Calculated properties

At the GGA-PBEsol level, CaAsH (R3m) shows a formation energy per atom of -0.70 eV per atom.